First-principles data

Formula  Space group  System  Theory  Remark  Result
hexagonal Ru  No. 194  solute Si on the (0001) surface, close-packed A step (square-faceted riser), non-reconstructed (01$\bar{1}$9) vicinal with terraces of mean width 10.5 Å bounded alternately by A and B steps, Si dopant on an outermost-layer Ru site midway between steps, line density 1 per 8.1 Å of step  PBEsol  -  Δz above the unrelaxed top layer of the terrace -0.10 Å; d$_{min}$(Si-Ru) 2.57 Å
wurtzite Al$_{0.67}$Sc$_{0.33}$N with 2.08% Ti on the cation sublattice and 2.08% C on the anion sublattice  -  zero stress, one Al$_{31}$Sc$_{16}$TiCN$_{47}$ special quasirandom structure (SQS), single-domain  r2SCAN  the same calculation in r2SCAN+rVV10 missed its lab check  piezoelectric coefficient d$_{33}$ 22.4 pm/V; piezoelectric coefficient d$_{31}$ -8.0 pm/V; piezoelectric coefficient d$_{15}$ -2.1 pm/V; effective piezoelectric coefficient d33,f of a clamped film along c 12.18 pm/V